DFT results

At the r2SCAN + spin-orbit coupling level, Ca2MgS3 (P-3m1) shows a valence-band spin-orbit splitting ΔSO of 0.090 eV, a hole-band spin splitting of 0.00 meV, a valence-band spin-splitting coefficient α of 0.00 eV Å, a conduction-band spin splitting of 0.00 meV and a conduction band spin splitting parameter αc of 0.00 eV Å. At the r²SCAN level, La2RuAgIn (P21/m) shows a bulk resistivity times mean free path along the axis where the product is largest of 31.3 ×10⁻¹⁶ Ω m². According to r²SCAN, Hf2MnFe (P4/mmm) has an electric field gradient Vzz at Hf of -5.35 ×10²¹ V/m², a Hf-site field-gradient asymmetry parameter of 0.27, a Hf quadrupolar coupling constant CQ (absolute value) of 436 MHz, a Hf NQR frequency ν_NQR (highest line) of 92.7 MHz, an electric field gradient Vzz at Mn of -0.32 ×10²¹ V/m² and a Mn-site field-gradient asymmetry parameter of 0.00. At the r2SCAN+rVV10 shifted to the HSE06 gap level, WMoTe2Se2 (P3m1) shows a calculated offset of the absorption onset above the band gap of 0.56 eV, a direct absorption onset at α = 10 μm⁻¹ of 1.79 eV, a direct absorption coefficient at 589 nm of 21 per μm and an ideal PCE at 0.5 μm absorber thickness (direct transitions only) of 16.8 %. According to r²SCAN, Sc3Ni2Al (P4/mmm) has an absorptive part ε2 of the interband dielectric function averaged from 800 to 2500 nm of 21. According to r2SCAN+U, Rb2Zn3PuF12 (C2/m) has a saturation magnetic polarisation Js of 0.17 T. At the r²SCAN level, Pt3B (Imm2) shows a Pt 5d electron count per atom (filled states) of 8.9, a centroid of the occupied Pt 5d PDOS (EF = 0) of -3.64 eV, a B 2p electron count per atom (filled states) of 2.4 and a centroid of the occupied B 2p PDOS (EF = 0) of -5.93 eV. According to r²SCAN, Cu2BeGeSe4 (I-42m) has a single-crystal elastic constant C11 of 99.8 GPa, a single-crystal elastic constant C12 of 55.9 GPa, a single-crystal elastic constant C13 of 56.8 GPa, a single-crystal elastic constant C33 of 106 GPa, a single-crystal elastic constant C44 of 46.7 GPa and a single-crystal elastic constant C66 of 46.7 GPa.